First-principles data

Calculations on a palladium-on-platinum substitution (next to 12 Pt) in MgPt7 (Fm-3m) (site fraction 1/28) with HSE yield a density of states within about 0.4 eV of the Fermi level of 0.837 states/eV per atom.
With r²SCAN, we obtain for Ga4Al2As3P3 (C2) a highest zone-centre vibration of the computed cell of 431.9 cm⁻¹ and an energy of mixing from Ga2AlP3 and Ga2AlAs3 in the I-4m2 structure of 4.639 meV/atom.
With PBE0-1/3, we obtain for a neutral vacant sulfur site in Mo3InS3 (P63/m) (28-atom simulation cell) (remark: doubtful: the k-mesh, or the interpolation on it, may be too coarse) a calculated widest gap near the Fermi level of 1.163 eV and a calculated gap between filled and empty levels of 1.163 eV.
Calculations on Sr4Cd2BiSb3 (Cm) with HSE yield an energy of mixing from Sr2CdSb2 and Sr2CdBi2 in the Cmc21 structure of 1.268 meV/atom.